Calculated properties

formula  space group  system  theory  remark  result  measured
Ti4CN  I-4m2  +1% (001) biaxial strain  optB88-vdW  -  electronic DOS in a window of about ±0.2 eV centered on the Fermi energy 0.562 states/eV per atom  -
NbWIr6  P-6m2  -2% uniaxial strain along [0001]  DFT (PBEsol)  -  electronic DOS in a window of about ±0.2 eV centered on the Fermi energy 0.420 states/eV per atom; strain energy Es 11.80 meV per atom; uniaxial stress (+ tensile, − compressive) -13.02 GPa  -
cubic europium(II) titanate  -  +2.4% (110) biaxial strain  DFT (PBEsol)  doubtful  electronic DOS in a window of about ±0.2 eV centered on the Fermi energy 0.776 states/eV per atom; electron spin polarization in an energy window around EF 74.11 %  -
PtNi3Si4  Pm  -  DFT (LDA)  -  electronic DOS in a window of about ±0.2 eV centered on the Fermi energy 0.270 states/eV per atom  -
ZrHf3Si4  Pmm2  at a pressure of 3 GPa  vdW-DF2  -  electronic DOS in a window of about ±0.2 eV centered on the Fermi energy 0.433 states/eV per atom  -
SnGe3  P-4m2  -  DFT (r2SCAN)  -  electronic DOS in a window of about ±0.2 eV centered on the Fermi energy 0.027 states/eV per atom  -
MoFe2B4  Immm  +1.5% axial strain in the [001] direction  DFT (PBEsol)  -  electronic DOS in a window of about ±0.2 eV centered on the Fermi energy 0.545 states/eV per atom; electron spin polarization in an energy window around EF -63.46 %; largest single-site spin moment (m_max) 0.747 μB; strain energy Es 2.724 meV per atom; uniaxial stress (+ tensile, − compressive) 7.065 GPa  -
Ta3TiC4  Pmmm  -  PW91  doubtful: the k-mesh, or the interpolation on it, may be too coarse  electronic DOS in a window of about ±0.2 eV centered on the Fermi energy 0.336 states/eV per atom  -
Mo2Ag2Cu  I4mm  -  DFT (PBE)  -  electronic DOS in a window of about ±0.2 eV centered on the Fermi energy 0.774 states/eV per atom  -
alabandite (manganous sulfide)  -  at a pressure of 12 GPa  DFT (LDA)  not the ground state  electronic DOS in a window of about ±0.2 eV centered on the Fermi energy 0.817 states/eV per atom; average Fermi velocity 5.502 10⁵ m/s; electron spin polarization in an energy window around EF -29.92 %; largest single-site spin moment (m_max) 3.265 μB  MnS (α, Fm-3m) at ambient pressure: ordered moment = 5 μB (for Mn, 4.2 K)
Ca3ZrCAs2  P-6m2  -  DFT (PBEsol)  doubtful  electronic DOS in a window of about ±0.2 eV centered on the Fermi energy 0.397 states/eV per atom  -
Ni2GeSi  P21  -2.4% biaxial strain in the (001) plane  DFT (PBE)  -  electronic DOS in a window of about ±0.2 eV centered on the Fermi energy 0.375 states/eV per atom  -